{"formula": "tetragonal NiAl4Ga", "sg": "P4/mmm", "case": "keeping the NiAl4Si lattice", "xc": "DFT (PBEsol)", "theoretical E_gap [eV]": 0.00}